crystal & system & functional & remark & result \\
\hline
C at the Σ5 (001) twist grain boundary in bcc Mo & most stable interstitial site, one solute atom per 0.99 nm² & r²SCAN & this method missed its lab check & energy change on moving the solute from an interstitial site in bulk Mo to the segregation site -2.97 eV \\
interfacial C in the Mo(110)/SiO$_2$(0001) coincidence interface (crystalline SiO$_2$, α-quartz structure, O-terminated) & one solute per 1.19 nm² of interface, lattice-matched at 17:6 surface cells with a 4.7° twist, mismatch strain of -0.9% and -4.3% taken up by SiO$_2$ & RPBE & not checked against measurements; an idealized interface, with no sites tried inside the SiO2; the partner has distorted & min E$_{seg}$ vs. interstitial solute in bulk Mo (E$_{seg}$ < 0: segregation favored) -1.51 eV \\
O impurity at the coincidence interface of (110)-oriented Mo and (0001)-oriented Ru & site: most stable interstitial, area per solute: 1.05 nm², matched surface cells: 15:16, rotation: 24.7°, Ru strain: 3% and 0.9% & r²SCAN & not checked against measurements; an idealized interface, with no sites tried inside the Ru & energy change on moving the solute from an interstitial site in bulk Mo to the segregation site -1.08 eV \\
H at the Mo(110)/TaN(0001) coincidence interface with N-terminated WC-type TaN & one solute per 1.05 nm² of interface, lattice-matched at 15:14 surface cells with a 0.4° twist, mismatch strain of 1.4% and -0.7% taken up by TaN & GGA-PBEsol & not checked against measurements; an idealized interface, with no sites tried inside the TaN & min E$_{seg}$ vs. interstitial solute in bulk Mo (E$_{seg}$ < 0: segregation favored) -0.87 eV \\
H at the Mo(110)/N-terminated wurtzite AlN(000$\bar{1}$) coincidence interface & most favourable interstitial site, a single solute atom per 0.84 nm², 6:5 in-plane cell ratio, misoriented by 19.5°, AlN strained 1.4%/-0.6% & r²SCAN & not checked against measurements; an idealized interface, with no sites tried inside the AlN & energy change on moving the solute from an interstitial site in bulk Mo to the segregation site -0.57 eV \\
C at the coincidence interface of Mo(110) with TiN(001) & most stable interstitial site, one solute atom per 0.84 nm², matched at 12:10 surface cells, rotated by 26.2°, TiN strained by -1.9% and -4.1% & r²SCAN & not checked against measurements; an idealized interface, with no sites tried inside the TiN & energy change on moving the solute from an interstitial site in bulk Mo to the segregation site -2.68 eV \\
H impurity at the coincidence interface of (110)-oriented Mo and (0001)-oriented Ti & solute coverage 1 atom per 1.05 nm², 15:14 coincidence cell, 0.4° rotation, Ti strained 1.4% and -0.6% & GGA-PBEsol & not checked against measurements; an idealized interface, with no sites tried inside the Ti; the partner has distorted & min E$_{seg}$ vs. interstitial solute in bulk Mo (E$_{seg}$ < 0: segregation favored) -1.29 eV \\